DFT results

compound; symmetry; system; functional; remark; result; experiment
NiCo5; #65; uniaxial strain ∥ [100]: -0.8%; r2SCAN; -; "lattice parameter a 3.483 Å; lattice parameter b 10.52 Å; c 3.523 Å; ρ 9.092 g cm⁻³; mean NN distance 2.470 Å; shortest center-to-vertex distance in the Co coordination polyhedron 2.469 Å"; -
AlCu2Pt2Co; #42; 3 GPa; PBEsol; -; "lattice parameter a 4.656 Å; lattice parameter b 7.703 Å; c 8.788 Å; ρ 12.71 g cm⁻³; mean NN distance 2.396 Å; shortest center-to-vertex distance in the Pt coordination polyhedron 2.545 Å"; -
GaInSc3N5; #44; under biaxial strain of -3% in the (001) plane; HSE06; -; "lattice parameter a 3.065 Å; lattice parameter b 4.383 Å; c 16.03 Å; ρ 6.005 g cm⁻³; mean NN distance 2.170 Å; shortest center-to-vertex distance in the Ga coordination polyhedron 2.119 Å"; -
Au4W; #87; -; r2SCAN; -; "lattice parameter a 6.390 Å; c 4.173 Å; ρ 18.94 g cm⁻³; mean NN distance 2.832 Å; shortest center-to-vertex distance in the W coordination polyhedron 2.836 Å; longest center-to-vertex distance in the W coordination polyhedron 2.892 Å"; -
CsCaSbCl6; P312; -; HSE06; -; "lattice parameter a 7.110 Å; c 7.663 Å; ρ 2.512 g cm⁻³; mean NN distance 2.767 Å"; -
La4AsP2Se; #10; -; r2SCAN; -; "lattice parameter a 7.470 Å; lattice parameter b 4.315 Å; c 7.494 Å; ρ 5.622 g cm⁻³; mean NN distance 3.025 Å; cell angle beta (conventional cell) 109.4 °"; -
willemite-II silicon nitride; -; -; PBEsol; -; "lattice parameter a 6.457 Å; ρ 3.462 g cm⁻³; mean NN distance 1.748 Å; shortest center-to-vertex distance in the Si coordination polyhedron 1.748 Å; longest center-to-vertex distance in the Si coordination polyhedron 1.748 Å"; Si3N4 (hexagonal): density 3180 kg/m³
NiCr5Nb6; #71; uniaxial strain ∥ [001]: -2.4%; r2SCAN; -; "lattice parameter a 4.438 Å; lattice parameter b 6.187 Å; c 12.73 Å; ρ 8.325 g cm⁻³; mean NN distance 2.614 Å; shortest center-to-vertex distance in the Ni coordination polyhedron 2.657 Å"; -
Ga3PdPt2LaCa2; #38; -; r2SCAN; doubtful: the k-mesh, or the interpolation on it, may be too coarse; "lattice parameter a 4.120 Å; lattice parameter b 12.49 Å; c 7.162 Å"; -
Ir2I5Br; #8; -; r2SCAN+rVV10; -; "lattice parameter a 6.797 Å; lattice parameter b 11.61 Å; c 6.803 Å; ρ 7.162 g cm⁻³; mean NN distance 2.615 Å; cell angle beta (conventional cell) 108.3 °"; -
CuNi2; #71; -; r2SCAN; -; "lattice parameter a 2.481 Å; lattice parameter b 3.500 Å; c 7.457 Å; ρ 9.279 g cm⁻³; mean NN distance 2.466 Å"; -
Au2GaPb2; Cmc21; -1.5% uniaxial strain along [100]; r2SCAN; -; "lattice parameter a 4.255 Å; lattice parameter b 13.69 Å; c 8.848 Å; ρ 11.31 g cm⁻³; mean NN distance 2.706 Å; shortest center-to-vertex distance in the Ga coordination polyhedron 2.581 Å"; -